Simulation summary

When HfPdCu intermetallic in I4mm, #107 is calculated with DFT-HSE06, the elastic tensor component C13 is 103.9 GPa, the elastic tensor component C33 is 293.8 GPa, the elastic tensor component C44 is 66.10 GPa, the Voigt-Reuss-Hill Poisson ratio ν_VRH is 0.312, the polycrystalline longitudinal elastic wave velocity v_l is 4.510 km/s and the polycrystalline transverse sound velocity is 2.359 km/s.
When the manganese cobalt silicide Mn₂Co₃Si in P6₃/mmc, #194 is calculated with DFT-r2SCAN, the elastic tensor component C13 is 85.52 GPa, the elastic tensor component C33 is 319.3 GPa, the elastic tensor component C44 is 64.62 GPa, the maximum site-projected spin moment is 3.761 μ_B, the Voigt-Reuss-Hill Poisson ratio ν_VRH is 0.283 and the polycrystalline longitudinal elastic wave velocity v_l is 6.254 km/s.
We ran DFT-r2SCAN on NiAs-type SnPt in P6₃/mmc, #194 and found that its elastic tensor component C13 is 93.09 GPa, its elastic tensor component C33 is 301.2 GPa, its elastic tensor component C44 is 63.15 GPa, its Voigt-Reuss-Hill Poisson ratio ν_VRH is 0.350, its polycrystalline longitudinal elastic wave velocity v_l is 4.049 km/s and its polycrystalline transverse sound velocity is 1.946 km/s.
We ran r²SCAN+D3(BJ) on Y₂S₂Se in R-3m, #166 and found that its elastic tensor component C13 is 12.75 GPa, its elastic tensor component C33 is 36.01 GPa, its elastic tensor component C44 is 6.83 GPa and its Voigt-Reuss-Hill Poisson ratio ν_VRH is 0.284.
We ran DFT-PBEsol on Fe₇Pd intermetallic in I4/mmm, #139 and found that its elastic tensor component C13 is 146.4 GPa, its elastic tensor component C33 is 253.4 GPa, its elastic tensor component C44 is 113.0 GPa, its maximum site-projected spin moment is 2.672 μ_B, its Voigt-Reuss-Hill Poisson ratio ν_VRH is 0.302 and its polycrystalline longitudinal elastic wave velocity v_l is 5.684 km/s.
When BaLiBi intermetallic in P6₃/mmc, #194 is calculated with WC, the elastic tensor component C13 is 19.71 GPa, the elastic tensor component C33 is 40.45 GPa, the elastic tensor component C44 is 26.96 GPa, the Voigt-Reuss-Hill Poisson ratio ν_VRH is 0.191, the polycrystalline longitudinal elastic wave velocity v_l is 3.203 km/s and the polycrystalline transverse sound velocity is 1.979 km/s.
We ran DFT-r2SCAN on VPd₆In intermetallic in P4/mmm, #123 and found that its elastic tensor component C13 is 140.5 GPa, its elastic tensor component C33 is 217.8 GPa, its elastic tensor component C44 is 87.46 GPa, its maximum site-projected spin moment is 1.514 μ_B, its Voigt-Reuss-Hill Poisson ratio ν_VRH is 0.331 and its polycrystalline longitudinal elastic wave velocity v_l is 4.842 km/s.
When U₂Zr intermetallic in P6/mmm, #191 is calculated with DFT-PBEsol, the elastic tensor component C13 is 52.11 GPa, the elastic tensor component C33 is 242.0 GPa, the elastic tensor component C44 is 95.90 GPa, the Voigt-Reuss-Hill Poisson ratio ν_VRH is 0.223, the polycrystalline longitudinal elastic wave velocity v_l is 3.829 km/s and the polycrystalline transverse sound velocity is 2.286 km/s.
We ran PBEsol+D3(BJ) on the potassium lithium thallium arsenide KLiTlAs in R3m, #160 and found that its elastic tensor component C13 is 16.12 GPa, its elastic tensor component C33 is 34.29 GPa, its elastic tensor component C44 is 14.14 GPa, its Voigt-Reuss-Hill Poisson ratio ν_VRH is 0.265, its polycrystalline longitudinal elastic wave velocity v_l is 2.992 km/s and its polycrystalline transverse sound velocity is 1.692 km/s.
We ran DFT-r2SCAN on Pt2Cu2Mn in R-3m (on the lattice of Pt2Cu2Al) and found that its elastic tensor component C13 is 122.9 GPa, its elastic tensor component C33 is 301.4 GPa, its elastic tensor component C44 is 58.55 GPa, its maximum site-projected spin moment is 3.816 μ_B, its Voigt-Reuss-Hill Poisson ratio ν_VRH is 0.332 and its polycrystalline longitudinal elastic wave velocity v_l is 4.520 km/s.
When CoRh4 in I4/m is calculated with DFT-PBEsol, the elastic tensor component C13 is 199.0 GPa, the elastic tensor component C33 is 410.3 GPa, the elastic tensor component C44 is 195.7 GPa, the maximum site-projected spin moment is 1.555 μ_B, the Voigt-Reuss-Hill Poisson ratio ν_VRH is 0.260 and the polycrystalline longitudinal elastic wave velocity v_l is 6.296 km/s.
We ran DFT-r2SCAN on PbCuSeF in P4/nmm, #129 and found that its elastic tensor component C13 is 57.96 GPa, its elastic tensor component C33 is 81.48 GPa, its elastic tensor component C44 is 21.42 GPa, its Voigt-Reuss-Hill Poisson ratio ν_VRH is 0.360, its polycrystalline longitudinal elastic wave velocity v_l is 3.465 km/s and its polycrystalline transverse sound velocity is 1.622 km/s.